DFT results

Within GGA-PBEsol, Hf3Zr3N2 [R32] is found to have a volume of 17.3 Å³ per atom.
Within HSE, In4Al2Sb3As3 [P-4m2, no. 115] (biaxially strained by +1.2% in the (001) plane) is found to have an onset of strong absorption (10 per μm) of 1.891 eV, a reflectance at 589 nm of 36.81 %, a refractive index at 589 nm of 3.927, a refractive index at 193 nm of 1.013 and an extinction coefficient at 193 nm of 2.433.